Computed values

Within PBE0-D3(BJ) on r2SCAN+rVV10 geometries, one CH4 molecule in As2Se3 with an amorphous structure (at one cell's lowest site, centred 2.72 Å from the nearest atom of the undisturbed glass, closest contact H to Se 3.02 Å) (remark: not checked against measurements; a learned potential made the glass) is found to have an incorporation energy E_inc (free-gas reference, negative means bound) of -0.33 eV.
an extra Fe atom in organosilicate glass (SiCOH) with CH2 as a quarter of its bridges (charge +1, Fermi level at mid-gap, mean over cells' lowest sites) was studied in HSE06 on r2SCAN geometries (remark: not checked against measurements; the glass is a bond-switching model), where its solution energy relative to an isolated Fe atom equals -0.93 eV.
Within RPBE on rescaled r2SCAN geometries, a F interstitial defect in NbN [No. 187] (most stable site, F next to 3 Nb and 6 N, F taken from HF with release of H2) (remark: not checked against measurements) is found to have a solution energy without ZPE correction of 3.84 eV and an impurity solution energy after r2SCAN zero-point correction of 3.84 eV.
Within PBEsol on r2SCAN geometries, a Ti substitutional on Ir in IrSi [No. 62] (remark: not checked against measurements) is found to have a defect formation energy of dissolved Ti, chemical potentials fixed by bulk Ti and bulk Ir of -0.05 eV.
Cl trapped at a vacancy of Ti in TiAl [No. 123] (Cl next to 4 Ti and 4 Al, one Al atom moved from its own site to a site of Ti, including the vacancy's formation, Cl taken from HCl with release of H2, removed Ti referred to the pure element) was studied in r2SCAN meta-GGA (remark: not checked against measurements; run without spin, though r2SCAN would give the crystal moments), where its solution energy without ZPE correction equals 2.54 eV and its zero-point-corrected energy of solution ΔE_sol equals 2.54 eV.
an Co atom inserted into amorphous La2Hf2O7 (charge +2, Fermi level at mid-gap, mean over cells' lowest sites) was studied in r2SCAN+rVV10 on r2SCAN geometries (remark: not checked against measurements; a learned potential made the glass; the glass settled further in some cells), where its E_sol vs. bulk Co equals 0.58 eV and its solution energy relative to an isolated Co atom equals -4.31 eV.
Within optB86b-vdW on r2SCAN geometries, a W substitutional on Mo in MoC [No. 187] (rich limits set by the pure elements or spontaneous vacancies, ignoring other compounds) (remark: not checked against measurements) is found to have a W impurity formation energy in the Mo-rich limit, referenced to bulk W of -0.04 eV and a W impurity formation energy in the C-rich limit, referenced to bulk W of -0.49 eV.
An Al substitutional on Si in Ni3Si [No. 221] was studied in PBEsol on r2SCAN geometries (remark: not checked against measurements), where its defect formation energy of dissolved Al, chemical potentials fixed by bulk Al and bulk Si equals 0.28 eV.
Within RPBE on r2SCAN geometries, an Au substitutional on Al in OsAl [No. 221] (remark: not checked against measurements) is found to have a defect formation energy of dissolved Au, chemical potentials fixed by bulk Au and bulk Al of 2.87 eV.
Within optB86b-vdW on r2SCAN geometries, a Ge substitutional on Si in TiSi2 [No. 63] (the lowest of the inequivalent sites, rich limits set by the pure elements or spontaneous vacancies, ignoring other compounds) (remark: not checked against measurements) is found to have a Ge impurity formation energy in the Ti-rich limit, referenced to bulk Ge of -0.58 eV and a Ge impurity formation energy in the Si-rich limit, referenced to bulk Ge of 0.26 eV.
Within optB86b-vdW on r2SCAN geometries, a Sn substitutional on N in VN [No. 187] (rich limits set by the pure elements or spontaneous vacancies, ignoring other compounds) (remark: not checked against measurements) is found to have a Sn impurity formation energy in the V-rich limit, referenced to bulk Sn of 9.76 eV and a Sn impurity formation energy in the N-rich limit, referenced to bulk Sn of 12.50 eV.
Within r2SCAN+rVV10 on r2SCAN geometries, an Ti atom inserted into amorphous Si2N2O (charge 0, mean over cells' lowest sites) (remark: not checked against measurements; a learned potential made the glass; the guest binds to a flaw of the glass in some cells; the glass settled further in some cells) is found to have an E_sol vs. bulk Ti of -0.54 eV and a solution energy relative to an isolated Ti atom of -5.41 eV.
Within optB86b-vdW on r2SCAN geometries, a Bi substitutional in Ta [No. 229] (remark: not checked against measurements) is found to have an E_sol(Bi) vs. bulk Bi of 0.94 eV.
A P interstitial defect in NbAl3 [No. 139] (most stable site, P next to 5 Al and 3 Nb, host Al displaced off the lattice sites, P taken from PH3 with release of H2) was studied in PBEsol on rescaled r2SCAN geometries (remark: not checked against measurements), where its solution energy without ZPE correction equals 3.79 eV and its impurity solution energy after r2SCAN zero-point correction equals 3.63 eV.
Within r2SCAN+rVV10 on rescaled r2SCAN geometries, S trapped at a vacancy of Al in RhAl [No. 221] (S next to 8 Rh and 5 Al, including the vacancy's formation, S taken from H2S with release of H2, removed Al referred to the pure element) (remark: not checked against measurements) is found to have a solution energy without ZPE correction of 4.36 eV and an impurity solution energy after r2SCAN zero-point correction of 4.26 eV.
One NH3 molecule in Si44O66 model of amorphous SiOₓ with x = 1.5 (at one cell's lowest site, centred 2.47 Å from the nearest atom of the undisturbed glass, closest contact N to Si 2.18 Å) was studied in r2SCAN on r2SCAN+rVV10 geometries (remark: not checked against measurements; the glass is a bond-switching model), where its incorporation energy E_inc (free-gas reference, negative means bound) equals -0.46 eV.
Within r2SCAN meta-GGA, interstitial In in RhSi [Pnma] (remark: not checked against measurements; it pushes an atom of Si off its site) is found to have an E_sol(In) vs. bulk In of 3.60 eV.
N trapped at a vacancy of Si in NiSi2 [No. 225] (N next to 3 Si and 1 Ni, including the vacancy's formation, N taken from N2 gas, removed Si referred to the pure element) was studied in RPBE on rescaled r2SCAN geometries (remark: not checked against measurements), where its solution energy without ZPE correction equals 2.25 eV and its impurity solution energy after r2SCAN zero-point correction equals 2.29 eV.
Within r2SCAN meta-GGA, an W atom inserted into amorphous Ni50Zr50 (relaxed from the largest voids, mean over sites) (remark: not checked against measurements; a learned potential made the glass) is found to have an E_sol vs. bulk W of 1.19 eV and a solution energy at the transition state of the lowest-barrier hop (bulk W reference) of 2.43 eV.
S trapped at a vacancy of Ni in Ni3Al [No. 221] (S next to 8 Ni and 4 Al, including the vacancy's formation, S taken from S2 gas, removed Ni referred to the pure element) was studied in PBEsol on rescaled r2SCAN geometries (remark: not checked against measurements; run without spin, though r2SCAN would give the crystal moments), where its solution energy without ZPE correction equals -0.77 eV and its impurity solution energy after r2SCAN zero-point correction equals -0.76 eV.
Within PBEsol on r2SCAN geometries, interstitial La in Ta4N5 [I4/m] (remark: not checked against measurements; it pushes an atom of Ta off its site) is found to have an E_sol(La) vs. bulk La of 2.52 eV.
A Sb interstitial defect in TiSi [No. 62] was studied in r2SCAN meta-GGA (remark: not checked against measurements; it pushes an atom of Si off its site), where its E_sol(Sb) vs. bulk Sb equals 5.94 eV.
Within optB86b-vdW on r2SCAN geometries, Sn on Ni's site in Ni2Al3 [P-3m1] (rich limits set by the pure elements or spontaneous vacancies, ignoring other compounds) (remark: not checked against measurements) is found to have a Sn impurity formation energy in the Ni-rich limit, referenced to bulk Sn of 3.09 eV and a Sn impurity formation energy in the Al-rich limit, referenced to bulk Sn of 1.55 eV.
an Ag atom inserted into amorphous Zr2Al2O7 (charge +2, Fermi level at mid-gap, mean over cells' lowest sites) was studied in r2SCAN meta-GGA (remark: not checked against measurements; a learned potential made the glass), where its E_sol vs. bulk Ag equals 3.34 eV and its solution energy relative to an isolated Ag atom equals 0.46 eV.